| compound | system | functional | remark | result |
|---|---|---|---|---|
| a 3-atom Au cluster on bare InP(110) | lowest form found, unreacted with the surface | rev-vdW-DF2 | the same calculation in r2SCAN+rVV10 missed its lab check | cluster binding energy per atom vs. separated adatoms on the surface (positive = bound) 0.49 eV; adatom detachment energy (one atom, final state an isolated adatom) 0.49 eV; excess energy per atom relative to the bulk metal 0.52 eV; cluster binding energy per atom with respect to atoms in vacuum (> 0 if bound) 2.85 eV |
| a 2-atom Mo cluster on bare hexagonal La2O3(0001) | lowest form found, unreacted with the surface | rev-vdW-DF2 | the same calculation in r2SCAN+rVV10 missed its lab check | cluster binding energy per atom vs. separated adatoms on the surface (positive = bound) 2.21 eV; adatom detachment energy (one atom, final state an isolated adatom) 4.41 eV; excess energy per atom relative to the bulk metal 3.38 eV; cluster binding energy per atom with respect to atoms in vacuum (> 0 if bound) 3.38 eV |
| 4-atom Bi cluster supported on H-covered Ru(0001) (one full layer of H, all in fcc hollows) | lowest-energy geometry found, no chemical reaction with the support | RPBE | the same calculation in r2SCAN+rVV10 missed its lab check; includes the adatoms' reaction with the surface's H | cluster binding energy per atom vs. separated adatoms on the surface (positive = bound) -0.18 eV; adatom detachment energy (one atom, final state an isolated adatom) -0.40 eV |
| Ni_3 cluster on H-terminated 4H-SiC(0001) (one H per top-layer Si atom) | most stable isomer identified, with any surface reaction | r2SCAN+rVV10 | this method missed its lab check; it reacts with the surface, and a lower structure may well be missing | cluster binding energy per atom vs. separated adatoms on the surface (positive = bound) 0.40 eV; excess energy per atom relative to the bulk metal 1.58 eV; cluster binding energy per atom with respect to atoms in vacuum (> 0 if bound) 3.27 eV |
| a 2-atom Sb cluster on bare CoSi2(111), ending in a Si-Co-Si trilayer | lowest form found, unreacted with the surface | r2SCAN+rVV10 | this method missed its lab check | cluster binding energy per atom vs. separated adatoms on the surface (positive = bound) -0.27 eV; adatom detachment energy (one atom, final state an isolated adatom) -0.54 eV; cluster binding energy per atom with respect to atoms in vacuum (> 0 if bound) 3.74 eV |
| a 4-atom Re cluster on α-cristobalite SiO2(101) with 4.9 single silanols per nm² | lowest form found, unreacted with the surface | HSE06+D3(BJ)//r2SCAN+rVV10 | the same calculation in r2SCAN+rVV10 missed its lab check; may include a change of the surface itself; rests on an intact structure that is metastable against reacting with the surface | cluster binding energy per atom vs. separated adatoms on the surface (positive = bound) 2.59 eV; cluster binding energy per atom with respect to atoms in vacuum (> 0 if bound) 3.03 eV; ΔE of fission into supported clusters of size 2 and 2 5.01 eV |
| bismuth cluster (n = 2) on a monolayer MoTe2 support | lowest-energy geometry found, no chemical reaction with the support | rev-vdW-DF2 | the same calculation in r2SCAN+rVV10 missed its lab check | cluster binding energy per atom vs. separated adatoms on the surface (positive = bound) 1.23 eV; adatom detachment energy (one atom, final state an isolated adatom) 2.47 eV; cluster binding energy per atom with respect to atoms in vacuum (> 0 if bound) 1.70 eV |
| clean RuO2(110) surface with an adsorbed Au_6 cluster | lowest-energy geometry found, no chemical reaction with the support | r2SCAN+rVV10 | this method missed its lab check; the slab's magnetism may be an artefact | cluster binding energy per atom vs. separated adatoms on the surface (positive = bound) 1.12 eV; adatom detachment energy (one atom, final state an isolated adatom) 1.13 eV; excess energy per atom relative to the bulk metal 0.82 eV; cluster binding energy per atom with respect to atoms in vacuum (> 0 if bound) 3.00 eV; ΔE of fission into supported clusters of size 4 and 2 0.95 eV; ΔE of fission into supported clusters of size 3 and 3 1.33 eV |
| a 4-atom Sb cluster on bare GaAs(110) | lowest form found, unreacted with the surface | HSE06+D3(BJ)//r2SCAN+rVV10 | the same calculation in r2SCAN+rVV10 missed its lab check | cluster binding energy per atom vs. separated adatoms on the surface (positive = bound) 0.96 eV; cluster binding energy per atom with respect to atoms in vacuum (> 0 if bound) 3.04 eV; ΔE of fission into supported clusters of size 2 and 2 2.02 eV |
| 3-atom antimony cluster supported on β-Si3N4(10-10) bearing 4.5 NH2 and 4.5 NH per square nanometre | lowest-energy geometry found, no chemical reaction with the support | r2SCAN+rVV10 | this method missed its lab check | cluster binding energy per atom vs. separated adatoms on the surface (positive = bound) 1.73 eV; cluster binding energy per atom with respect to atoms in vacuum (> 0 if bound) 2.14 eV |
| a 4-atom Mg cluster on bare MgO(100) | lowest form found, unreacted with the surface | rev-vdW-DF2 | the same calculation in r2SCAN+rVV10 missed its lab check; a larger cell may hold a lower, longer shape | cluster binding energy per atom vs. separated adatoms on the surface (positive = bound) 0.17 eV; adatom detachment energy (one atom, final state an isolated adatom) 0.44 eV; excess energy per atom relative to the bulk metal 0.84 eV; cluster binding energy per atom with respect to atoms in vacuum (> 0 if bound) 0.53 eV; ΔE of fission into supported clusters of size 2 and 2 0.69 eV |
| Rh_3 cluster on bare TiSi2(001) with the C54 (Strukturbericht) structure | most stable isomer identified, with any surface reaction | RPBE | the same calculation in r2SCAN+rVV10 missed its lab check; may include a change of the surface itself; it reacts with the surface, and a lower structure may well be missing; the thin slab distorts; the surface is metastable, as it has a lower form | cluster binding energy per atom vs. separated adatoms on the surface (positive = bound) 0.30 eV; excess energy per atom relative to the bulk metal -1.75 eV; cluster binding energy per atom with respect to atoms in vacuum (> 0 if bound) 6.74 eV |